We ran HSE06 on r2SCAN geometries on an O atom (bonded to 2 In, 1 Ga and 1 Zn at 1.87 to 2.27 Å) in a-In–Ga–Zn–O with cation ratio In:Ga:Zn = 3:1:1 (defect-free, quenched sample 3) (remark: such values missed their lab check; a learned potential made the glass) and found that its ¹⁷O quadrupolar coupling constant C_Q is -1.77 MHz.

When an O atom (bonded to 1 In and 2 Ga; 3.15 Å from the defect) at interstitial H (charge +1; as a hydroxyl; nearest metals Zn at 2.4 Å, In at 2.6 Å, In at 2.7 Å, In at 2.8 Å and In at 2.8 Å) in amorphous InGaZnO4 quenched at 3 K/ps is calculated with LAK on r2SCAN geometries (remark: such values missed their lab check; a learned potential made the glass), the ¹⁷O quadrupolar coupling constant C_Q is 4.11 MHz.